Simulation summary

r²SCAN gives BaYGa (space group P4/nmm) a Ba-site Vzz of -1.73 ×10²¹ V/m², an asymmetry parameter η of the Ba EFG tensor of 0.00, a magnitude of e²qQ/h at the Ba site of 9.86 MHz, a highest ν_NQR(Ba) of 4.93 MHz, an Y-site Vzz of 4.07 ×10²¹ V/m² and an asymmetry parameter η of the Y EFG tensor of 0.00. r²SCAN predicts that Sc₂CuGa₃ (space group Pmm2) has a Cu-site Vzz of 5.24 ×10²¹ V/m², an asymmetry parameter η of the Cu EFG tensor of 0.21, a magnitude of e²qQ/h at the Cu site of 27.9 MHz and a highest ν_NQR(Cu) of 14.0 MHz. r²SCAN predicts that Sr2Rh2CuGe3 (space group Amm2) has a Cu-site Vzz of 7.14 ×10²¹ V/m², an asymmetry parameter η of the Cu EFG tensor of 0.75, a magnitude of e²qQ/h at the Cu site of 38.0 MHz and a highest ν_NQR(Cu) of 20.7 MHz. r²SCAN gives Ag4CuTe3Se8 (space group C2/m) a Cu-site Vzz of 0.47 ×10²¹ V/m², an asymmetry parameter η of the Cu EFG tensor of 0.48, a magnitude of e²qQ/h at the Cu site of 2.51 MHz and a highest ν_NQR(Cu) of 1.30 MHz.